{"formula": "pyrite-type RuO2", "case": "Pt_Ru, 1-in-8 replacement", "xc": "HSE06 hybrid DFT", "density of states within about 0.4 eV of the Fermi energy [states/eV per atom]": 0.249}
{"formula": "PtSbAs (001)", "sg": "P2_1/c", "case": "12.5 Å slab", "xc": "r²SCAN+SOC", "remark": "doubtful: it includes the strain energy of another functional's geometry", "surface energy γ [J m-2]": 0.84}
{"formula": "Ba2PbPdO4", "sg": "I4/mmm", "xc": "DFT (PBEsol)", "remark": "doubtful: two programs disagree under PBEsol", "mixing enthalpy with respect to I4/mmm Ba3PdO4 and I4/mmm Pb3PdO4 [meV atom⁻¹]": -91.00}
{"formula": "In7GaSe8", "sg": "P3m1", "xc": "rVV10", "computed ε(lowest unoccupied) − ε(highest occupied) [eV]": 0.020}
{"formula": "Pt2Ag3", "sg": "R-3m", "case": "Cd_Ag (next to 6 Ag and 6 Pt), 1-in-21 replacement", "xc": "rev-vdW-DF2", "density of states within about 0.4 eV of the Fermi energy [states/eV per atom]": 0.396}
{"formula": "Ba3SrAs", "sg": "R-3m", "case": "Rb substituting for Ba, 1 in 21", "xc": "vdW-DF-cx", "remark": "doubtful: it includes the strain energy of another functional's geometry", "energy of substitution [eV]": 0.48}
{"formula": "FeRuZn6", "sg": "Cmcm", "xc": "HSE06 hybrid DFT", "remark": "not the ground state", "magnetization M [Bohr magnetons per atom]": 0.26}
{"formula": "SrAuBi2 (100)", "sg": "P4/nmm", "case": "4.7 Å slab", "xc": "HSE06 hybrid DFT", "remark": "doubtful: it includes the strain energy of another functional's geometry", "surface energy γ [J m-2]": 0.40}
{"formula": "Ni3AuSn6 (11-20)", "sg": "R-3m", "case": "8.5 Å slab", "xc": "DFT (PBEsol)", "surface energy γ [J m-2]": 0.91}
{"formula": "La2NiGa6 (110)", "sg": "Fm-3m", "case": "9.4 Å slab", "xc": "r2SCAN meta-GGA", "vacuum work function [eV]": 3.92}
{"formula": "YSeF", "sg": "P63/mmc", "case": "(11-20) surface, 5.9 Å film", "xc": "r2SCAN meta-GGA", "EA [eV]": 3.29}
{"formula": "CaHgSn (10-10)", "sg": "P6_3mc", "case": "16.6 Å slab", "xc": "DFT-LDA", "vacuum work function [eV]": 4.37}
{"formula": "Mg2Ag3In (010)", "sg": "Cmmm", "case": "20.8 Å slab", "xc": "HSEsol", "computed bandgap [eV]": 0.00}
{"formula": "MoCo8", "sg": "I4/mmm", "case": "Mo_Co^0 (next to 10 Co and 2 Mo), Co-rich environment, 27 atoms per supercell", "xc": "r2SCAN meta-GGA", "defect formation energy [eV]": -0.63}
{"formula": "Ir2Ni5Pt7Ag2", "sg": "I-42m", "xc": "r2SCAN meta-GGA", "remark": "doubtful", "formation enthalpy [eV atom⁻¹]": 0.04}
{"formula": "Al6N2P3As", "sg": "Cm", "case": "P_N^0 (site 2 of 2), pure-element reservoirs, 36-atom supercell", "xc": "DFT-LDA", "remark": "doubtful: it includes the strain energy of another functional's geometry", "defect formation energy [eV]": 1.85}
{"formula": "PbO2", "sg": "Pnma", "case": "S substituting for O (4-fold site), 12.5% S", "xc": "r2SCAN meta-GGA", "remark": "doubtful: the average over energy may be far from the value at the Fermi level itself, and can even change the other way", "density of states within about 0.4 eV of the Fermi energy [states/eV per atom]": 0.119}
{"formula": "HfZr3Ir4Sn4", "sg": "Pm", "xc": "r2SCAN meta-GGA", "mean bond length at the Hf site for 8-fold coordination [angstrom]": 2.939, "mean bond length at the Zr site for 8-fold coordination [angstrom]": 2.956}
{"formula": "Ir3Al4", "sg": "C2/m", "xc": "DFT (PBEsol)", "density of states within about 0.4 eV of the Fermi energy [states/eV per atom]": 0.388}
{"formula": "MgCdSn8Te10", "sg": "P4/m", "xc": "PET-MAD-S 1.6 (machine-learned potential)", "bulk modulus [GPa]": 39}
{"formula": "SrAl2Te4", "sg": "Cccm", "case": "neutral Al vacancy, 28-atom cell", "xc": "optB88-vdW", "remark": "doubtful", "net magnetic moment of the simulation cell (spin only) [μ_B]": 0.107, "maximum local spin moment [μ_B]": 0.030}
{"formula": "ReTe2", "sg": "P-1", "xc": "HSE06+D3", "computed bandgap [eV]": 0.84}
{"formula": "Sn2PtS6", "sg": "R-3", "case": "2D form, 2-layer stack", "xc": "TASK", "ionization energy [eV]": 6.94}
{"formula": "CoPt4Cu5 (100)", "sg": "P-1", "case": "8.5 Å slab", "xc": "HSE06 hybrid DFT", "remark": "doubtful: it includes the strain energy of another functional's geometry", "surface energy γ [J m-2]": 1.78}
{"formula": "Ag2HgSnSe2Te2", "sg": "Fmm2", "case": "Bi_Hg, 1-in-4 replacement", "xc": "rev-vdW-DF2", "remark": "doubtful: it includes the strain energy of another functional's geometry", "energy of substitution [eV]": 0.26}
{"formula": "Sr3Rh4Zn2", "sg": "C2/m", "case": "(001) surface, 8.3 Å film", "xc": "MS-PBEl", "remark": "doubtful: it includes the strain energy of another functional's geometry", "surface energy γ [J m-2]": 0.96}
{"formula": "CdHg2Mg2S4Se", "sg": "Imm2", "xc": "DFT (PBEsol)", "mean atomic volume [Å3/atom]": 19.8}
{"formula": "HoNi4Au", "sg": "F-43m", "case": "Fe_Ni, 25% Fe substitution", "xc": "DFT (PBEsol)", "remark": "doubtful", "density of states within about 0.4 eV of the Fermi energy [states/eV per atom]": 1.302, "spin polarization around the Fermi energy [%]": -71.12, "net magnetic moment of the simulation cell (spin only) [μ_B]": 7.559}
{"formula": "Au5Cu", "sg": "P-62m", "xc": "HSEsol", "density of states within about 0.2 eV of the Fermi energy [states/eV per atom]": 0.253}
{"formula": "W2NiP3 (100)", "sg": "C2/m", "case": "12.1 Å slab", "xc": "rev-vdW-DF2", "remark": "doubtful: it includes the strain energy of another functional's geometry", "surface energy γ [J m-2]": 2.14}
{"formula": "In2Al2P3As", "sg": "Cm", "case": "V_Al^0 (next to 1 As and 3 P), pure-element reservoirs, 32-atom supercell", "xc": "PET-OMAD-S (machine-learned potential)", "defect formation energy [eV]": 2.61}
{"formula": "BaGa2Si2 (100)", "sg": "Cmcm", "case": "8.5 Å slab", "xc": "SevenNet-l3i5 (machine-learned potential)", "surface energy γ [J m-2]": 0.48}